First-principles data

crystal; space group; method; lowest zone-center optical phonon frequency (negative if imaginary) [cm-1]
Mo2Cu3; P4/nmm; PET-OMat-S (machine-learned potential); 29.49
InPd6Y2; P-3m1, no. 164; PBEsol; 75.39